First-principles data

formula & space group & case & method & remark & result \\
\hline
reaction Ta((CH3)3CN)(N(CH3)2)3* → Ta((CH3)3CN)(N(CH3)2)2* + N(CH3)2* on Al-terminated Al3Ta(110) & - & - & RPBE//rev-vdW-DF2 & this method puts whole depositions too far uphill & ΔE$_{rxn}$ (species adsorbed separately) -1.12 eV \\
Si2N2O & Cmc21 & vacancy of Si next to interstitial H, charge -2, spin 1/2, about C1 symmetry, nucleus: Si with 3 N at 1.63 to 1.77 Å and 1 O at 1.67 Å, 4.58 Å from the atom with the most spin & r²SCAN on HSE06 geometries & the isotropic part lacks core polarization & Si-29 contact hyperfine constant -8.63 MHz; b(²⁹Si) (A∥ = a + 2b) -1.10 MHz \\
Sb adatom on free-standing DV-graphene with 4 rim C atoms exchanged for N & - & - & HSE06+rVV10 on r²SCAN+rVV10 geometries & the same calculation in r2SCAN+rVV10 missed its lab check & maximum binding energy over all sites, relative to the free atom (positive = bound) 3.62 eV; penetration transition-state energy vs. free atom -0.09 eV; most favorable site energy, adatom on the perfect sheet as reference -3.43 eV; transition-state energy for passing through the sheet, relative to an adatom on the pristine sheet 0.10 eV \\
amorphous Si$_{3}$N$_{4}$, surface groups: 4.3 NH$_{2}$/nm² + 4.3 NH/nm² & - & reaction [C5H7O2]* + HfCp(NMe2)3 → NMe2* + [C5H7O2]Hf(C5H5)(NMe2)2 (HfCp(NMe2)3 = (cyclopentadienyl)tris(dimethylamido)hafnium) at a full inhibitor layer of acetylacetone (enol) (bound by Hacac + NH2* → C5H7O2* + NH3; 3.4 per nm²), in-plane cell area 1.16 nm² & optB88-vdW//r²SCAN+rVV10 & not checked against measurements; a structure isn't fully relaxed; from a constrained structure, not a true saddle; its edge-sharing tetrahedra may be unusually reactive; one patch of a glass that a learned potential made; other bonds change too; the slab has a lower form & E$_{TS}$ relative to the separated reactants 4.43 eV; surface reaction barrier starting from the adsorbed state 5.30 eV \\
reaction Rh(acac)3(g) + 3/2 SiH4(g) → Rh(s) + 3/2 SiH3OC(CH3)(CHC(CH3)(O))(g) + 3/2 Hacac(g) & - & Hacac: acetylacetone (enol), acac: acetylacetonate & optB88-vdW//rev-vdW-DF2 & this method missed its lab check, putting depositions too far uphill & electronic reaction energy ΔE$_{r}$ -0.80 eV; reaction free energy at 200 °C with each gas at 1 bar -1.46 eV; reaction free energy at 300 °C with each gas at 1 bar -1.62 eV; reaction free energy at 400 °C with each gas at 1 bar -1.77 eV \\
Si$_{0.5}$Ge$_{0.5}$(100)-(2×1), with one Cl on each dimer atom & - & etch step (*Si)2(*SiCl)GeCl → the surface without it + GeCl2(g) (GeCl2 leaving, with its neighbour's Cl), Ge site with initial d(Ge–Cl) = 2.16 Å and d(Ge–Si) = 2.40, 2.41, 2.46 Å, 1.22 nm² supercell & r²SCAN+rVV10 & this method missed its lab check on desorption; for the first to leave a perfect terrace; one random arrangement of the alloy; other bonds change too & reaction energy with the separated products as the final state 4.58 eV \\
Hf(NEtMe)4 adsorbed on dried amorphous SiO2, with strained, exposed Si and 1.4 free OH per nm² & - & 0.69 intact molecules per nm² & r²SCAN+rVV10 & this method missed its lab check; one small patch, and a learned potential made the glass; the surface is metastable, as it has a lower form; at best metastable, as a reacted form is lower in r2SCAN+rVV10 & adsorption energy (negative if bound) -1.97 eV \\
aqueous cleavage of the Si-O bond of Si(CH3)3-OSi(OH)3 (a cluster model of a silylated oxide or low-k film) by water (helped by acetic acid) & - & 3 additional explicit water molecules, 1 M etchant, direct pathway without adduct formation & PBE0-D3(BJ)/SMD//B3LYP-D4 & this method missed its lab check & ΔG of the reactant complex vs. separated reactants (25 °C) 4.8 kJ mol⁻¹; Gibbs energy of the transition state relative to the separated reactants (Si-O forms, Si-O breaks and H transfer, 25 °C) 91.1 kJ/mol; Gibbs free energy change from the separated reactants to the product complex at 25 °C 21.0 kJ mol⁻¹ \\
reaction Mo((CH3)3CN)2(N(CH3)2)2(g) + 3/4 NH3(g) → Mo(s) + 5/2 CH3C(CH3)NH(g) + 2 HN(CH3)2(g) + 1/4 CH3CN(g) & - & - & optB88-vdW//rev-vdW-DF2 & this method missed its lab check, putting depositions too far uphill & electronic reaction energy ΔE$_{r}$ 2.17 eV; reaction free energy at 200 °C with each gas at 1 bar -0.40 eV; reaction free energy at 300 °C with each gas at 1 bar -0.90 eV; reaction free energy at 400 °C with each gas at 1 bar -1.40 eV \\
amorphous In-Ga-Zn oxide (In:Ga:Zn = 2:1:1) & - & In atom (bonded to 6 O; to 5 O without the defect; 2.57 Å from the defect) at interstitial H (charge +1; as a hydroxyl; nearest metals Zn at 2.4 Å, In at 2.6 Å, Zn at 2.6 Å, Ga at 2.7 Å and In at 2.8 Å) & HSE06 on r²SCAN geometries & such values missed their lab check, which had only other elements; a learned potential made the glass; includes a lasting rearrangement of the glass; the sign means little, as η is near 1 & C_Q (e²qQ/h) of ¹¹⁵In 156 MHz \\
Hf$_{0.5}$Zr$_{0.5}$O$_{2}$:La,W (12.5 and 6.25 cat%, respectively) in the monoclinic P21/c phase & - & zero stress, one Hf$_{13}$Zr$_{13}$La$_{4}$W$_{2}$O$_{64}$ special quasirandom structure (SQS) & r²SCAN+rVV10 & the monoclinic phase is strongly distorted; linear only in small fields & direction-averaged clamped-strain static permittivity 32.9; lowest eigenvalue of the clamped static dielectric tensor 19.0; intermediate principal static dielectric constant at constant strain 29.5; largest principal low-frequency dielectric constant, clamped (fixed strain) 50.3 \\
zinc-blende GaAs & F-43m & Br on As's site, charge +2, no free-carrier scattering, 1e20 defects/cm³, 300 K, relaxation-time approximation & r²SCAN + T-matrix and Boltzmann transport & this method missed its lab check on dopants that give free carriers; the defect's scattering is probably a little low & frequency below which phonons carry 50% of the heat 1.4 THz; MFP below which phonons contribute 50% of the lattice thermal conductivity 220 nm \\
gas-phase dissociation HfCl4(py) → HfCl4 + pyridine & - & py: pyridine & ωB97M-V//ωB97X-D3(BJ) & not checked against measurements & bond dissociation energy at 0 K 1.02 eV \\
(111) face of TiN with a complete NH adlayer in the bulk-continuation nitrogen sites & - & MoCl5 adsorbed, in-plane cell area 0.93 nm² & transition-state theory on optB88-vdW//r²SCAN+rVV10 & not checked against measurements; crowded by its periodic images; the adsorbed molecule is an ion & Arrhenius desorption activation energy of the intact molecule at 250 °C 2.01 eV; log10 of the rate constant for non-dissociative desorption in s⁻¹ at 150 °C -7.2; log10 of the rate constant for non-dissociative desorption in s⁻¹ at 250 °C -2.5; log10 of the rate constant for non-dissociative desorption in s⁻¹ at 350 °C 0.6; log10 of the rate constant for non-dissociative desorption in s⁻¹ at 450 °C 2.8 \\
monoclinic (P21/c) ZrO2 with Ba on 6.25% of the cation sites and compensating vacancies on 3.12% of the O sites & - & stress-free, one quasi-random Zr30Ba2O62 cell & PBEsol & not checked against measurements & tr(ε$_{∞}$)/3 5.26 \\
Bi adsorbed on free-standing monolayer 1T-HfSe$_{2}$ & - & - & r²SCAN+rVV10 with spin–orbit coupling & its spin or shape changed in this method; such values missed their lab check & (2+/+) level relative to the valence band maximum -0.42 eV; (2+/+) level's depth below the conduction band minimum 1.20 eV; ε(+2/+1) − E$_{vac}$ -6.13 eV; (+/0) level relative to the valence band maximum 0.62 eV; (+/0) level's depth below the conduction band minimum 0.16 eV; ε(+1/0) − E$_{vac}$ -5.10 eV \\
an O vacancy in amorphous In-Ga oxide (In:Ga = 1:2) & - & mean over sites & HSE06 & a learned potential made the glass; probably too shallow; leaves out levels buried in the valence band, so may be too shallow; some of its traps are shallow in r2SCAN, and may ionise in a larger cell & filled Kohn-Sham defect level relative to the conduction band minimum, charge 0 -1.75 eV \\
reaction Ti(CH3CH(CH3)O)* → Ti(CH3C(CH3)O)* + H* on Si-terminated C49-TiSi2(021) (axes a < c < b) & - & - & RPBE//rev-vdW-DF2 & this method puts whole depositions too far uphill & ΔE$_{rxn}$ (species adsorbed separately) 0.60 eV \\
loss of one I atom from adsorbed TaI$_{3}$ to the surface, forming TaI$_{2}$* and I*, on Si-terminated TaSi$_{2}$(10$\bar{1}$2) & - & - & r²SCAN+rVV10//rev-vdW-DF2 & this method puts whole depositions too far uphill; the surface itself rearranges & ΔE$_{rxn}$ (species adsorbed separately) -0.10 eV \\
amorphous 1:3:6 indium-gallium-zinc oxide & - & Ga atom (bonded to 4 O; 3.54 Å from the defect) at an O vacancy holding one H (charge +1; as H on metal; the missing O was bonded to 2 Ga and 1 Zn; nearest metals Ga at 1.8 Å, Zn at 2.3 Å, Ga at 2.3 Å, Zn at 3.1 Å and Ga at 3.1 Å) & LAK on r²SCAN geometries & such values missed their lab check; a learned potential made the glass & C_Q(⁷¹Ga) 13.6 MHz \\
gas-phase reaction GaH2(SMe) → GaH2 + SMe & - & - & a collision-limit estimate on ωB97M-V//PBE0-D3(BJ) & not checked against measurements & upper bound on log10(k∞/s⁻¹) at 200 °C -20.0; upper bound on log10(k∞/s⁻¹) at 300 °C -13.5; upper bound on log10(k∞/s⁻¹) at 400 °C -8.8 \\
gas-phase ion-pair formation e⁻ + isoprene → CH3C(CH2)CHCH⁺ (rearranged) + H⁻ + e⁻ & - & parent molecule: 2-methyl-1,3-butadiene & B2GP-PLYP-D3(BJ)//ωB97X-D3(BJ) & not checked against measurements & thermochemical threshold at 0 K 10.92 eV \\
amorphous indium zinc oxide with an atomic In:Zn ratio of 1:1 & - & O atom (neighbours Zn at 2.00 Å (which has 4 O), Zn at 2.01 Å (4 O), In at 2.09 Å (5 O), In at 2.25 Å (6 O)), non-defective cell, melt-quench realization 4, spectrum broadened by 1 eV, photon energies calibrated using the experimental ZnO peak & LAK with a full core hole on r²SCAN geometries & not checked against measurements; a learned potential made the glass & peak absorption cross section at the oxygen K edge (1st peak out of 2) 0.98 Mb; σ$_{abs}$ at O K-edge peak 2 of 2 0.87 Mb \\
O-deficient site (V_O) with added F close to the a-Al$_{2}$O$_{3}$/a-InGaZnO$_{4}$ interface & - & 6.6 Å deep in a-InGaZnO$_{4}$, measured from interface 2 & HSE06 & one site in one model; includes a wider rearrangement of the stack; not checked against measurements & binding energy with respect to atomic F (positive = exothermic binding), q = +1 → +1 5.09 eV; dissociation energy for release of a free F atom, E$_{F}$ = E$_{CBM}$ of a-InGaZnO$_{4}$ 4.72 eV \\
wurtzite GaN & P63mc & O on N's site, charge +1, C3v symmetry & HSE06 at r²SCAN's lattice & - & interatomic distance d_O–Ga from the defect O, averaged over 4 adjacent Ga atoms 2.032 Å \\
gaseous tBuI & - & name: tert-butyl iodide & ωB97M-V//ωB97X-D3(BJ) & not checked against measurements & adiabatic electron affinity (optimised anion fragmented but still loosely held together) 0.92 eV \\
N on Si's site near the interface of Al2O3 on Si(001) & - & 3.5 Å into the silicon from its upper (001) interface with Al$_{2}$O$_{3}$ (interface 1) & HISS & one site in one model; includes a wider rearrangement of the stack; the same calculation in HSE06 missed its lab check & E$_{t}$ − E$_{v}$ (+1/0), Si 0.67 eV \\
hydroxylated monoclinic HfO$_{2}$ ($\bar{1}$11) facet with 2.3 terminal OH and 2.3 μ-OH groups per nm² & - & C atom (bonded to 4 C) of intact adsorbed tBuCOOH, adsorption density 0.76 nm⁻² & HSE06 ΔSCF on r²SCAN+rVV10 geometries & not checked against measurements; at best metastable, as a reacted form is lower & core-level C 1s binding-energy shift (relative to C bonded to 4 C in gaseous tBuCOOH) -0.56 eV \\
gas-phase dissociation AlCl2(OtBu) → AlCl(OtBu) + Cl & - & - & B2GP-PLYP-D3(BJ)//ωB97X-D3(BJ) & not checked against measurements & bond dissociation energy at 0 K 4.98 eV \\
subsurface interstitial O under the Al/Ni-terminated NiAl(110) surface & - & the most weakly bound atom of an adsorbed layer of 10.0 O atoms/nm² (7 per cell), with the others left on the surface, most stable site 2.15 to 4.3 Å deep & rev-vdW-DF2 & - & O z-coordinate relative to the top atoms of the clean slab (positive towards vacuum) -2.40 Å; distance from the oxygen atom to its nearest aluminum neighbor 1.86 Å; distance from the oxygen atom to its nearest nickel neighbor 2.01 Å; distance from O to its nearest O neighbor in the adlayer 3.97 Å; net Bader charge of O -1.61 e \\
transformation of surface-bound Ta(NH$_{2}$)Cl$_{2}$ into surface-bound Ta(HCl)(NH)Cl on the nitrogen-terminated (10$\bar{1}$1) face of epsilon-TaN & - & - & harmonic transition-state theory on rev-vdW-DF2 & this method missed its lab check on barriers & lg(k$_{fwd}$/s⁻¹) at 200 °C -11.1; lg(k$_{fwd}$/s⁻¹) at 300 °C -6.7; lg(k$_{fwd}$/s⁻¹) at 400 °C -3.6; log10(k_−1/s⁻¹), reverse step, T = 300 °C 5.3 \\
gas-phase dissociative electron attachment e⁻ + SiMe3(CH2Ph) → SiMe3⁻ + CH2Ph & - & - & B2GP-PLYP-D3(BJ)//ωB97X-D3(BJ) & not checked against measurements; spin-contaminated & thermochemical threshold at 0 K 2.78 eV \\